[DFT (PBEsol)] SnGaZn2Au4La2 [C222, no. 21] (remark: without LO-TO splitting): highest Γ-point phonon frequency = 193 cm⁻¹